Computed values

According to HSE06+D3(BJ), ZrTiS6 (space group No. 2) has a mean electron mass of 0.77 m_e.

At the HSE06+D3 level, CS2 (space group No. 60) (remark: doubtful) shows a mean electron mass of 1.52 m_e.

According to rVV10, C8H4N2S2 (space group No. 14) (remark: doubtful) has a mean electron mass of 4.27 m_e.

According to DFT-r2SCAN, C4Si (space group R3m) (-2.4% uniaxial strain along [0001]) has a mean electron mass of 0.42 m_e.

At the DFT-PBEsol level, Ba2TlSbO6 (space group No. 148) shows a mean electron mass of 0.49 m_e.

At the DFT-PBEsol level, Sn3Pb5O8 (space group No. 107) shows a mean electron mass of 0.28 m_e.

In experiments on unstrained ZnSe (zincblende, F-43m), the electron mass is 0.17 m_e (300 K, density-of-states). At the DFT-PBEsol level, ZnSe (space group No. 160) (ε_biax = +1% in the (0001) plane) shows a mean electron mass of 0.09 m_e.

At the DFT-PBEsol level, CdGaAlSe3Te (space group No. 1) shows a mean electron mass of 0.15 m_e.

At the r2SCAN+D3(BJ) level, Al2Si4Se11 (space group No. 2) shows a mean electron mass of 0.68 m_e.

According to PBEsol+SOC, NaScSSe (space group R3m) has a mean electron mass of 0.64 m_e.

According to v2-sregTM, Fr3KBr4 (space group No. 65) (under uniaxial strain of +1.5% in the [010] direction) has a mean electron mass of 0.37 m_e.

According to rev-vdW-DF2, Ge2O3 (space group No. 148) has a mean electron mass of 1.34 m_e.

According to DFT-r2SCAN, CaGe4O9 (space group No. 5) (ε_biax = +1% in the (010) plane) has a mean electron mass of 0.35 m_e.

At the DFT-PBEsol level, Ca3SnF2 (space group No. 63) (pressurized to 0.5 GPa) (remark: doubtful) shows a mean electron mass of 0.46 m_e.

According to DFT (LDA), Na2SeO4 (space group Cmcm) (-0.75% uniaxial strain along [010]) has a mean electron mass of 0.52 m_e.

At the rev-vdW-DF2 level, AuNCO (space group No. 6) shows a mean electron mass of 0.72 m_e.